Simulation summary

* amorphous Zn74Ga20W6 oxide: r2SCAN (remark: a learned potential made the glass) static dielectric constant 12.7
* melt-quenched amorphous Si–Hf–Al–O–N (18.2 at.% Si, 11.5 at.% Hf, 7.4 at.% Al, 47.1 at.% O and 15.7 at.% N): r2SCAN+rVV10 (remark: a learned potential made the glass) density 5.050 g/cm³, Young's modulus 133 GPa, mean coordination of the cations 4.69, mean bond length 1.876 Å, formation energy -2.70 eV/atom
* melt-quenched amorphous Si–B–O–N (29.5 at.% Si, 10.9 at.% B, 28 at.% O and 31.6 at.% N): r2SCAN (remark: a learned potential made the glass) static dielectric constant 5.67
* melt-quenched amorphous Si–Sr–O–N (30.8 at.% Si, 13.2 at.% Sr, 18.5 at.% O and 37.5 at.% N): r2SCAN (remark: a learned potential made the glass) static dielectric constant 10.7
* melt-quenched amorphous Al–Hf–Ta–O (11.4 at.% Al, 11.4 at.% Hf, 10.7 at.% Ta and 66.6 at.% O): r2SCAN (remark: a learned potential made the glass) static dielectric constant 14.1
* melt-quenched amorphous Hf–Si–Al–O–N (28.6 at.% Hf, 7.4 at.% Si, 2.7 at.% Al, 31.9 at.% O and 29.4 at.% N): r2SCAN+rVV10 (remark: a learned potential made the glass) density 8.361 g/cm³, Young's modulus 164 GPa, mean coordination of the cations 5.41, mean bond length 2.055 Å, formation energy -2.56 eV/atom
* melt-quenched amorphous Al–Na–O (33 at.% Al, 11.6 at.% Na and 55.4 at.% O): r2SCAN (remark: a learned potential made the glass) static dielectric constant 7.29
* melt-quenched amorphous AsTeS (atomic ratio As:Te:S = 5:16:79): r2SCAN (remark: a learned potential made the glass) static dielectric constant 8.97
* melt-quenched amorphous Si–Y–Al–O (18.8 at.% Si, 14.1 at.% Y, 3.3 at.% Al and 63.8 at.% O): r2SCAN with HSE06's shift (remark: a learned potential made the glass) theoretical Tauc gap 6.31 eV, refractive index at 633 nm 1.699
* melt-quenched amorphous Si–Al–B–O–N (21.3 at.% Si, 14 at.% Al, 5.7 at.% B, 32.4 at.% O and 26.5 at.% N): r2SCAN (remark: a learned potential made the glass) static dielectric constant 6.92
* amorphous Si59B24Mg9Al8 oxide: r2SCAN with HSE06's shift (remark: a learned potential made the glass) theoretical Tauc gap 7.07 eV, refractive index at 633 nm 1.496
* melt-quenched amorphous SiN₀.₂₃₅ (2.563 g/cc): r2SCAN+rVV10 (remark: a learned potential made the glass) Young's modulus 143 GPa, mean coordination 3.83, mean bond length 2.171 Å, formation energy -0.102 eV/atom, pressure 1.4 GPa